Q: What does a collision-limit estimate on PBE0-D3(BJ) give for the gas-phase reaction MnF → Mn + F (remark: not checked against measurements)?
A: The log10 of an upper bound on the high-pressure rate constant in s⁻¹ (200 °C) is -36.2, the log10 of an upper bound on the high-pressure rate constant in s⁻¹ (300 °C) is -27.3 and the log10 of an upper bound on the high-pressure rate constant in s⁻¹ (400 °C) is -21.1.

Task: estimate the a collision-limit estimate on PBE0-D3(BJ) result for the gas-phase reaction Ta(CF3)F4 → TaF4 + CF3 (remark: not checked against measurements).
Answer: log10 of an upper bound on the high-pressure rate constant in s⁻¹ (200 °C) -7.4, log10 of an upper bound on the high-pressure rate constant in s⁻¹ (300 °C) -2.8 and log10 of an upper bound on the high-pressure rate constant in s⁻¹ (400 °C) 0.4